According to r2SCAN+rVV10, NbSiSb (P4/nmm, no. 129) has a DOS within ~0.4 eV of E_F of 0.198 states/eV per atom.

At the DFT (r2SCAN) level, Li2OsCl6 (R-3) shows a DOS within ~0.4 eV of E_F of 0.347 states/eV per atom, a spin polarization near E_F of -99.38 % and a largest on-site spin moment of 1.313 Bohr magnetons.

At the HSE06+D3(BJ) level, Se-site P (P(Se)) (site 2 of 2) in TaW4S8Se2 (P1, no. 1) (1 in 4) (remark: doubtful: the average over energy may be far from the value at the Fermi level itself, and can even change the other way) shows a DOS within ~0.4 eV of E_F of 0.207 states/eV per atom.

At the optB88-vdW level, ZrTi3Pt4Si4 (Pm, no. 6) shows a DOS within ~0.4 eV of E_F of 0.421 states/eV per atom.

According to TPSS, Br substituting for Se (site 1 of 2) in LaIr4Se8 (R-3m) (1 in 16) has a DOS within ~0.4 eV of E_F of 0.292 states/eV per atom.

At the r2SCAN+rVV10 level, a neutral missing Mn atom (V(Mn)) in Sc2Mn3Al (R-3m, no. 166) (24-atom cell) shows a DOS within ~0.4 eV of E_F of 0.918 states/eV per atom.

According to DFT-LDA, a neutral missing Zr atom (V(Zr)) (next to 1 Hf, 12 Zn and 3 Zr) in HfZr3Zn8 (P3m1, no. 156) (36-atom cell) has a DOS within ~0.4 eV of E_F of 0.866 states/eV per atom.

According to HISS, Zr5BSn3 (P6_3/mcm, no. 193) has a DOS within ~0.4 eV of E_F of 0.490 states/eV per atom.